Calculated properties

- Al solute in the Σ19 (331)/[1-10] symmetrical tilt grain boundary of fcc Cu, substitutional at the most compressed Cu site, one solute per 1.11 nm²: DFT-r2SCAN (remark: this method missed its lab check) E_seg relative to a substitutional site in bulk Cu (negative if bound) 0.12 eV
- Bi at the coincidence boundary between Cu (111) and Ru (0001), solute coverage 1 atom per 0.72 nm², 13:12 coincidence cell, 16.1° rotation, Ru strained -2.7% and -2.7%: DFT-r2SCAN (remark: not checked against measurements; an idealized interface, with no sites tried inside the Ru) min E_seg vs. substitutional solute in bulk Cu (E_seg < 0: segregation favored) -0.39 eV